DFT results

polar orthorhombic (Pca21) Hf0.5Zr0.5O2 with Se on 3.12% of the anion sites, fully relaxed, one Hf16Zr16O62Se2 special quasirandom structure (SQS), single-domain, x_1 along the long axis and x_3 along P, with P referenced to fluorite by r²SCAN (remark: not checked against measurements) → piezoelectric charge coefficient (d33) -2.5 pm/V, piezoelectric charge coefficient (d31) -1.8 pm/V, piezoelectric charge coefficient (d32) -4.5 pm/V, piezoelectric charge coefficient (d15) -3.6 pm/V, piezoelectric charge coefficient (d24) 9.4 pm/V, effective d33,f of a film clamped by its substrate, along c -4.64 pm/V
a-In–Ga–Zn–O with cation ratio In:Ga:Zn = 1:3:2, H atom (neighbours Ga at 1.72 Å (which has 3 O), In at 1.83 Å (4 O); nearest O at 2.65 and 2.75 Å) at an O vacancy holding one H (charge -1; as H on metal; the missing O was bonded to 2 In, 1 Ga and 1 Zn; nearest metals Ga at 1.8 Å, In at 1.9 Å, Zn at 2.6 Å, In at 3.0 Å and Ga at 3.6 Å) by LAK on r2SCAN geometries (remark: such values missed their lab check, which had only other elements; a learned potential made the glass; it may ionize in a larger cell; metals trap two of the electrons, and in HSE06 such forms are almost never as stable as charge +1) → C_Q (e²qQ/h) of ²H 0.067 MHz, quadrupole asymmetry parameter η 0.35
free pair of neutral rubidium and cesium atoms, lowest-energy state found, with respect to the isolated atoms by scalar-relativistic MP2 (remark: not checked against measurements) → energy relative to the separated atoms at R = 1.5 Å 53.86 eV, energy relative to the separated atoms at R = 1.6 Å 39.33 eV, energy relative to the separated atoms at R = 1.8 Å 21.38 eV, energy relative to the separated atoms at R = 2 Å 11.76 eV, energy relative to the separated atoms at R = 2.2 Å 6.471 eV, energy relative to the separated atoms at R = 2.4 Å 3.567 eV
4H-SiC, point defect Fe_{i}, 4H polytype, charge +1, spin 3/2, about C3v symmetry, nucleus: C with 4 Si at 1.89 to 1.94 Å and 1 Fe at 2.36 Å, 2.36 Å from the atom with the most spin, mean of 3 alike by HSE → ¹³C isotropic hyperfine parameter a_iso 12.8 MHz, axial component b of the carbon-13 hyperfine tensor (A∥ = a + 2b) 2.26 MHz, ∫(ρ↑ − ρ↓) dV over the atom's Voronoi cell 0.034 electrons, l = 0 projected spin population in the atom's PAW sphere 0.006 electrons, net p-electron spin within the atom's projector augmented-wave sphere 0.016 electrons
H2O + Ge(OH)(GeH3)2(SiH3) → GeH4 + Ge(OH)2(GeH3)(SiH3) (in water), 1 mol dm⁻³ in pure water, undissociated forms, no explicit solvent by ωB97M-V/SMD//B3LYP-D4 (remark: checked against only a few measurements) → reaction free energy at 25 °C -11.8 kJ mol⁻¹, Δ_rE (electronic) 7.2 kJ mol⁻¹
clean RuAl(110), Cl atom (bonded to Al and 2 Ru of the surface) of reacted SiHCl3 (split into Cl2Si (on Ru), H (on Ru) and Cl (on Al and Ru)), coverage = 1.00/nm2 by r2SCAN+rVV10 (remark: other products may be lower) → Cl–Al bond length to the surface 2.43 Å, shortest Cl(adsorbate)–Ru(surface) bond length 2.44 Å, maximum Cl–Ru bond distance to the substrate 2.47 Å, height above the topmost non-hydrogen atom of the adsorbate-free surface 1.9 Å
low-cristobalite SiO2 (101) facet terminated by single silanols at 4.9/nm², O atom (in C2H6GaO3; bonded to 2 O) of the adsorbed product of the step O-GaMe2* + O3 → O-GaMe(CH2-OOOH)* (earlier: GaMe3 binds at O-H and loses Me as CH4), coverage = 0.61/nm2 by r2SCAN ΔSCF on r2SCAN+rVV10 geometries (remark: not checked against measurements; the product may have lower forms; less sure, as electrons probably drifted into a level that the hole pulls down) → core-level O 1s binding-energy shift (relative to O bonded to 2 O in gaseous O3) -7.02 eV, final-state (screening) part of the O 1s shift (relative to O bonded to 2 O in gaseous O3) -2.35 eV
gaseous HfI, name: hafnium monoiodide by ωB97M-V//ωB97X-D3(BJ) (remark: not checked against measurements; probably a little low, as the bonds to iodine come out too short) → VEA 0.63 eV, vertical detachment energy (VDE) of the anion 0.84 eV
gas-phase dissociative electron attachment e⁻ + MeCH=NH → CH3CNH + H⁻, parent molecule: ethanimine by CCSD(T)//ωB97X-D3(BJ) (remark: not checked against measurements) → reaction threshold energy from thermochemistry at 0 K 3.34 eV
cubic Al [Fm-3m, no. 225], unsupported (111) film with a thickness of 1.15 nm, made, 5 monolayers by RPBE on rescaled r2SCAN geometries (remark: this method missed its lab check on elements' work functions) → electron work function 4.03 eV
monoclinic HfO2, V_{O}-La_{Hf} pair, charge -2, spin 1/2, on the O site with 3 Hf at a mean 2.08 Å, about C1 symmetry, nucleus: O with 4 Hf at 2.14 to 2.23 Å, 2.2 Å from the atom with the most spin by HSE → ¹⁷O hyperfine coupling (A_xx + A_yy + A_zz)/3 -1.55 MHz, A_dip(¹⁷O) (A∥ = A_iso + 2A_dip) -4.32 MHz, ¹⁷O C_Q 0.28 MHz, η 0.54, ∫(ρ↑ − ρ↓) dV over the atom's Voronoi cell 0.057 electrons, net p-electron spin within the atom's projector augmented-wave sphere 0.011 electrons
one Mo atom on free-standing monolayer 1H-MoTe2 with one Mo vacancy by HSE06+rVV10 on r2SCAN+rVV10 geometries (remark: not checked against measurements; a trap on the path costs more to leave; leaving the opening costs more) → energy barrier for passing through the monolayer from the landing site 0.13 eV
cubic CoSi [P213, no. 198], point defect Al_{Co} by r2SCAN + defect scattering theory (remark: not checked against measurements; only the initial slope, as a whole at.% may add far less; may not be converged with the cell's size) → residual resistivity increase per at.% of defects, dilute limit 1660 μΩ cm per at.%
tetragonal WSi2 [I4/mmm, no. 139], shear displacement by [100] across the (010) plane, glide plane in the 1.61 Å interlayer gap by r²SCAN (remark: not checked against measurements) → unstable SFE with out-of-plane relaxation only 2384 mJ/m², fractional slip displacement at the energy maximum, relaxed only along the plane normal 0.5, maximum restoring stress, relaxation along the plane normal only 25.10 GPa
aqueous cleavage of the Zn-O bond of Zn(OH)(H2O)2-OGa(OH)2(H2O) (a cluster model of an oxide of In, Ga, Zn or Sn, such as IGZO or ITO) by oxalic acid, 3 additional explicit H₂O, etchant at 1 mol L⁻¹, path starting with binding of the new group at the metal center by ωB97M-V/C-PCM//B3LYP-D4 (remark: this method missed its lab check; the change with temperature is unreliable; the metal has fewer neighbors than in many solids, so may react far more easily than its film; the metal may hold too few waters; ωB97M-V's barriers on metals are below measured ones; forms with a further bridge, which can be much lower, were left out) → log10(k_Eyring/s⁻¹) per bond at 80 °C with 1 mol/L etchant 9.0
freestanding ZrO2 membrane with (001) faces and 4 cation layers, derived from the polar oIII polymorph (Pca2_1), pristine surfaces, polar along [001], lateral lattice parameters relaxed, initial cell areas, faces identified by the initial polarization by r2SCAN+rVV10 (remark: not checked against measurements; the film left that phase as it relaxed, and what it became depends on the search) → cation Bader charge averaged over cation layer 1 (layer 1 at the positive polar face) 2.62 e, cation Bader charge averaged over cation layer 2 (layer 1 at the positive polar face) 2.65 e, cation Bader charge averaged over cation layer 3 (layer 1 at the positive polar face) 2.65 e, cation Bader charge averaged over cation layer 4 (layer 1 at the positive polar face) 2.62 e